Computed values

bcc niobium metal by PBEsol => DOS within ~0.2 eV of EF 1.467 states/eV per atom, average band velocity magnitude at EF 5.761 10⁵ m/s
Sc2MnS4Cl2 [I4/mmm], +2.25% shear strain between [110] and [001] by PW91 => DOS within ~0.2 eV of EF 0.570 states/eV per atom, maximum local spin moment 3.283 μ_B
SrAg₄PSb [#160], -1% biaxial strain parallel to (0001) by PBE => DOS within ~0.2 eV of EF 0.164 states/eV per atom
AlB2 [P6/mmm], -4.5% biaxial strain in the (0001) plane, other dimensions held by PBEsol => DOS within ~0.2 eV of EF 0.123 states/eV per atom, ΔE vs. the undeformed cell 77.98 meV per atom, average in-plane stress (tensile positive) -35.60 GPa
VPtSi [#216], same cell size and shape as TaPtSi by PBE => DOS within ~0.2 eV of EF 0.887 states/eV per atom, average band velocity magnitude at EF 1.373 10⁵ m/s, spin polarization near the Fermi level 99.90 %, maximum local spin moment 1.027 μ_B
TiTaSiGe [#47], -4.5% biaxial strain parallel to (001) by PBEsol (remark: doubtful: the average over energy may be far from the value at the Fermi level itself, and can even change the other way) => DOS within ~0.2 eV of EF 0.526 states/eV per atom
SiSn [#164] by LDA => DOS within ~0.2 eV of EF 0.279 states/eV per atom
IrO2 [P42/mnm], -1.5% biaxial strain in the (001) plane by LAK => DOS within ~0.2 eV of EF 0.459 states/eV per atom
Co₃Pt₂Cu₃ [#99], strained +5.4% in shear between [001] and [110] by PBEsol => DOS within ~0.2 eV of EF 0.872 states/eV per atom, spin polarization near the Fermi level -57.04 %, maximum local spin moment 1.719 μ_B, ΔE vs. the undeformed cell 13.12 meV per atom, τ_shear 6.415 GPa
ZrSnSe₃Te, sheet, biaxially strained in plane by +1.5% by PBE+SOC => DOS within ~0.2 eV of EF 0.198 states/eV per atom
MoGeSi [P4/mmm], +1.5% biaxial strain in the (001) plane, other dimensions held by WC => DOS within ~0.2 eV of EF 0.146 states/eV per atom
scandium monotelluride (ScTe) [#225] by AM05 => DOS within ~0.2 eV of EF 0.725 states/eV per atom, average band velocity magnitude at EF 5.764 10⁵ m/s